Computed values

SrZrN2 (R-3m) by PET-MAD-S 1.6 (machine-learned potential) => volume per atom 14.5 Å³ per atom
VZrS3Te (P3m1), on the lattice of HfZrS3Te by BLYP+SOC => magnetization M 0.20 μB per atom
CsRbLi2I4 (Imm2), +2% biaxial strain in the (100) plane by DSH => calculated lowest direct band-gap energy E_dir 6.408 eV
orthorhombic Al3BP3As (No. 25), -0.5% biaxial strain parallel to (001) by LDA => calculated band gap 0.57 eV